First-principles data

r2SCAN ΔSCF on r2SCAN+rVV10 geometries predicts that a surface Cl atom (bonded to Al of the adsorbate; 1.4 Å above the adsorbate-free surface's top heavy atom) beside reacted AlMe3 (split into C2H6AlCl (with Cl from the slab, with no bond to the surface) and CH3 (on Si)) on α-cristobalite SiO2(101) with 4.9 Cl per nm² (coverage 0.61 per nm²) (remark: its lab check passed, but had no case like this; other products may be lower) has a core-level Cl 2p3/2 binding energy (from the vacuum level of the adsorbate-free surface, calibrated to one measured line) of 204.39 eV.
r²SCAN gives Ga on Ge's site next to interstitial Li in diamond-cubic Ge [Fd-3m] (at the measured lattice, charge 0, C3v symmetry, local vibrational mode: the highest of 2, mainly a stretch of Ga-Li) a harmonic wavenumber of 384 cm-1, a harmonic wavenumber (64-site cell, one k-point) of 389 cm-1 and a harmonic wavenumber (⁶Li in place of ⁷Li at the defect's Li) of 409 cm-1.
PBEsol on HSE06 geometries gives the complex formed by interstitial vanadium and a substitutional gold impurity in diamond cubic Si [Fd-3m] (charge +1, spin 1/2, about C2v symmetry, nucleus: V with 9 Si at 2.43 to 2.77 Å and 1 Au at 2.75 Å, part of the defect and with the most spin) (remark: transition-metal guests' couplings missed their lab check; the ground state is unsure; may be spin-contaminated; the orbital term is left out, and may be large) an isotropic ⁵¹V hyperfine coupling a of -91.7 MHz and an axial ⁵¹V hyperfine coupling b (A∥ = a + 2b) of 30.0 MHz.
PBEsol on HSE06 geometries predicts that a technetium dopant on an aluminum site (Tc_Al) in wurtzite AlN [P6₃mc] (charge -2, spin 2, about Cs symmetry, nucleus: Al with 4 N at 1.81 to 1.90 Å, 3.24 Å from the atom with the most spin) (remark: the isotropic part lacks core polarization) has an isotropic ²⁷Al hyperfine coupling a of 5.76 MHz and an axial ²⁷Al hyperfine coupling b (A∥ = a + 2b) of 0.53 MHz.
G0W0@ωB97X-D3(BJ)//ωB97X-D3(BJ) gives gaseous Mg(NH2)(NEt2) (name: amido(diethylamido)magnesium) (remark: not checked against measurements) a binding energy of occupied level 14 (counted from the highest, with levels of like energy grouped) of 15.9 eV, a binding energy of occupied level 15 (counted from the highest, with levels of like energy grouped) of 18.9 eV, a binding energy of occupied level 16 (counted from the highest, with levels of like energy grouped) of 20.1 eV, a binding energy of occupied level 17 (counted from the highest, with levels of like energy grouped) of 22.7 eV, a binding energy of occupied level 18 (counted from the highest, with levels of like energy grouped) of 24.4 eV and a binding energy of occupied level 19 (counted from the highest, with levels of like energy grouped) of 24.9 eV.
r²SCAN gives P on Te's site next to P on Te's site in zinc-blende CdTe [F-43m] (charge +1, C2v symmetry, local vibrational mode: the 3rd highest of 5, shared by the defect's P and P) a share of the mode's kinetic energy (on the other of the defect's two P) of 0.44, a share of the mode's kinetic energy (on one of the defect's two P) of 0.43, a share of the mode's kinetic energy (on a Cd 2.60 Å from the defect's P, the highest in share of 4 such) of 0.03, a share of the mode's kinetic energy (on a Cd 2.60 Å from the defect's P, the 2nd highest in share of 4 such) of 0.03, a share of the mode's kinetic energy (on a Cd 2.60 Å from the defect's P, the 3rd highest in share of 4 such) of 0.03 and a share of the mode's kinetic energy (on a Cd 2.60 Å from the defect's P, the 4th highest in share of 4 such) of 0.03.
HSE06 ΔSCF on r2SCAN geometries gives a Ga atom (neighbours O at 1.81, 1.82 and 1.85 Å; H at 1.64 Å; nearest metal Zn at 2.90 Å; 1.64 Å from the defect) at an O vacancy holding two H (charge 0; as two H on metals; the missing O was bonded to 1 Ga and 3 Zn; nearest metals Ga at 1.6 Å, Zn at 2.1 Å, Zn at 2.2 Å, Zn at 3.0 Å and Zn at 3.5 Å) in Ga-Zn-O in the amorphous phase (Ga:Zn at. ratio 1:5) (remark: not checked against measurements; a learned potential made the glass; includes a lasting rearrangement of the glass) a core-level Ga 2p binding-energy shift (relative to its element's mean in the defect-free film) of -0.05 eV.
PBEsol predicts that Rh impurity at the bcc Mo Σ7 (321)[-111] symmetric tilt GB (solute concentration at the boundary of 1 atom/0.93 nm²) (remark: only its sign in r2SCAN was checked against measurements) has a Rice-Wang change in the work of separation per solute atom (negative if embrittling) (solute at its most stable site on either fracture surface) of -0.07 eV.
ωB97M-V//ωB97X-D3(BJ) gives the gas-phase ligand exchange Rh(Me-amd)(CO)2 + SiH3N(CH3)2 → Rh(N(CH3)2)(CO)2 + SiH3N(C(CH3)(NCH3))(CH3) (Me-amd: N,N'-dimethylacetamidinate) (remark: not checked against measurements) a transition-state enthalpy at 298 K (relative to the separated reactants, singlet path, step 1 of 2) of 12.0 kJ/mol.
HSE06 predicts that a near-interface oxygen vacancy in the a-Al₂O₃/ZnO(11-20) stack (3.5 Å deep in the a-Al₂O₃ layer measured from interface 2, bonded to 3 Al) (remark: one site in one model) has a net spin moment (charge state +1) of 1 μB, a shortest distance across the vacancy, Al-Al (charge state +1) of 2.98 Å and a largest Hirshfeld spin of one atom, on Al (charge state +1) of 0.35 μB.
LC-ωPBE-D3(BJ)/SMD//B3LYP-D4 predicts that the aqueous cleavage of the Si-O bond of Si(CH3)(OH)2-OSiH3 (a cluster model of a low-k organosilicate) by H3PO4 (6 further explicit waters, etchant at 1 mol/L, associative path) (remark: this method missed its lab check) has a Gibbs energy of the reactant complex relative to the separated reactants (25 °C) of 12.7 kJ/mol, a Gibbs energy of the first transition state relative to the separated reactants (Si-O forms and 2 H transfers, 25 °C) of 68.9 kJ/mol, a Gibbs energy of the second transition state relative to the separated reactants (Si-O breaks, 25 °C) of 70.7 kJ/mol and a Gibbs energy of the product complex relative to the separated reactants (25 °C) of 28.8 kJ/mol.
r²SCAN gives a boron dopant on a cerium site (B_Ce) in ceria (CeO₂) a Bader charge of the B atom (defect charge +1) of 2.41 e.
optB88-vdW//rev-vdW-DF2 gives the elementary step Ni(CH₂CHCH₂)₂(ads) → Ni(CH₂CHCH₂)(CH₂CHCH)(ads) + H(ads) on N(CH₃)₂-precovered (2.9 nm⁻²) δ-Ni₂Si(100) with Ni termination, indexed in the b < a < c setting (lateral cell area: 1.05 nm²) (remark: the same calculation in rev-vdW-DF2 missed its lab check on clean surfaces' barriers; the layer rearranges into a higher form than its reference, and a lower one may exist; it binds differently on the clean surface) an energy of the transition state less that on the clean surface, both relative to the gas of 1.63 eV.
r2SCAN ΔSCF on r2SCAN+rVV10 geometries predicts that an F atom (in F5W; bonded to W, and to Zn of the surface) of the adsorbed product of the step WF6 → WF5* + F* on bare wurtzite ZnO(10-10) (coverage 0.75 per nm²) (remark: not checked against measurements; the product may have lower forms; less sure, as electrons probably drifted into a level that the hole pulls down) has a core-level F 1s binding-energy shift (relative to F bonded to W in gaseous WF6) of -2.20 eV and a final-state (screening) part of the F 1s shift (relative to F bonded to W in gaseous WF6) of -1.32 eV.
r2SCAN+rVV10 gives the Mn monomer at an A step (square microfacet) on Pd(111) (remark: this method missed its lab check on metal adatoms; the slab's magnetism may be an artefact) an adsorption energy at the step's foot, from the free atom (negative if bound) of -4.627 eV.
PBEsol on r2SCAN geometries gives a nickel dopant on a niobium site (Ni_Nb) in NbSi₂ [P6₂22] (remark: not checked against measurements) a solution energy (against bulk Ni and bulk Nb) of 2.32 eV.
ωB97M-V//r2SCAN+rVV10 with a CCSD(T) cluster correction gives the reaction H2O(g) → OH* + H* (dissociative adsorption) at the two atoms of one dimer (bare C and bare C) on otherwise H-covered diamond(001)-2×1 (lateral cell area of 1.01 nm²) (remark: r2SCAN+rVV10 missed its lab check on barriers) an activation barrier (from the adsorbed state) of 1.23 eV, a transition-state energy (relative to the separated reactants) of 0.94 eV and a reverse barrier of 3.83 eV.
binary-encounter-Bethe (BEB) theory on G0W0 levels//ωB97X-D3(BJ) gives gaseous SnH3Et (name: ethyltrihydridotin) (remark: not checked against measurements) an electron energy at the peak of the ionization cross section of 64 eV.
r²SCAN gives a sulfur vacancy defect (Vac_S) in zinc-blende ZnS (total magnetic moment 1 μB for q = -1 and 0 μB for q = -2) (remark: such values missed their lab check) an emission width at 0 K (hole capture at charge -2) of 0.24 eV.
DD-r2SCAN gives interstitial carbon (Cᵢ) in monoclinic ZrO₂ (total magnetization (μB): 1 for q = +3, 0 for q = +2, metastable minimum for q = +3) (remark: one charge is never the lowest (negative U); such values missed their lab check) a relaxation energy (charge +3, from the geometry of charge +2) of 1.32 eV, a Huang Rhys factor (charge +3, from the geometry of charge +2) of 29, an effective phonon energy (charge +3, along the +3/+2 configuration coordinate) of 41 meV, a relaxation energy (charge +2, from the geometry of charge +3) of 1.67 eV, a Huang Rhys factor (charge +2, from the geometry of charge +3) of 31 and an effective phonon energy (charge +2, along the +3/+2 configuration coordinate) of 50 meV.
DD-r2SCAN + one-dimensional multiphonon theory with HSE06 coupling gives a bismuth dopant on a gallium site (Bi_Ga) in beta-Ga₂O₃ [C2/m] (Ga site surrounded by 6 O atoms averaging 2.00 Å away, m_tot(q = +2) = 0 μB, m_tot(q = +1) = 1 μB) (remark: from an extrapolated curve; such values missed their lab check badly, and real capture can be far faster) a direct multiphonon capture cross-section at 300 K (electron capture at charge +2) of 1.2e-16 cm².
r2SCAN on r2SCAN+rVV10 geometries predicts that an isolated slab with 6 metal-atom layers built from bulk P42/nmc HfO₂ in the (101) orientation (indexed on a 3.6 × 3.6 × 5.2 Å cell, with 2 H2O taken up on each face, doped with 2 La for Hf and 1 O vacancy per 45 Å² cell, dopants in the second cation layer at the face with the lower vacuum level before doping) (remark: the same calculation in r2SCAN+rVV10 missed its lab check; the doped film is only metastable with the dopants in the middle) has a segregation energy from the film's middle (negative if favorable) of -0.129 eV per La.
harmonic transition-state theory on rev-vdW-DF2 gives the CH₂C(CH₂)NH* → CH₂C(CH₂)N* + H* step on the (001) face of Al/Cu-terminated η2-CuAl, indexed with b < c < a (remark: this method missed its lab check on barriers) a log10 of the forward rate constant in s⁻¹ (200 °C) of -2.7, a log10 of the forward rate constant in s⁻¹ (300 °C) of 0.2, a log10 of the forward rate constant in s⁻¹ (400 °C) of 2.2 and a log10 of the backward rate constant in s⁻¹ (300 °C, per site at unit coverages) of 2.2.
PBE0-D3(BJ)//ωB97X-D3(BJ) gives the gas-phase insertion reaction of SiF₂ with ReCl₅ giving Re(SiClF₂)Cl₄ (remark: the same calculation in ωB97M-V missed its lab check on transition metals' reaction enthalpies; strong spin-orbit coupling is left out) a reaction enthalpy at 298 K of -207.2 kJ/mol.